DFT results

Crystal	Space group	Case	Theory	Atomic volume [Å^3/atom]
Ag₂Au₄Y	I4/mmm, #139	-	SG4	18.7
AgNaRb₂S₄Ti	C222, #21	-	DFT (PBEsol)	27.6
NbV₄W	F-43m, #216	-	hybrid DFT (HSE06)	14.4
Al6PAs2Sb3	P3m1	+1.5% biaxial strain in the (0001) plane	DFT (r2SCAN)	26.3
Ca2Pd4SiGeAs2	Amm2	-	DFT (r2SCAN)	18.4
IrO₃	P6₃22, #182	-	MACE-MPA-0 (machine-learned potential)	11.0
AlRu₂Sc₃	P4/mmm, #123	-	SG4	17.1
AgAuSc	I4mm, #107	-	DFT (r2SCAN)	18.4